First-principles data

Crystal & Case & Functional & Remark & Initial-state ΔBE(Sn 3d) vs. defect-free crystal (single atom at r = 4.2 Å from defect center) [eV] \\
\hline
rutile tin(IV) oxide & complex formed by a tin vacancy and an interstitial hydrogen atom, net charge -3 e & r²SCAN & such values missed their lab check, which had only other elements & -1.22 \\